First-principles data

formula, functional, shortest bond between an Ta atom of the adsorbate and an Ta atom of the surface [angstrom], "d(Ta_ads–Al_surf), shortest [angstrom]", tantalum–carbon bond length in the adsorbate [angstrom], d_max(C-H) within the adsorbate [angstrom], tantalum–chlorine bond length in the adsorbate [angstrom]
Ta(CH3)Cl adsorbed on the Al-terminated Al3Ta(110) surface, rev-vdW-DF2, 2.72, 2.80, 2.17, 1.11, 2.34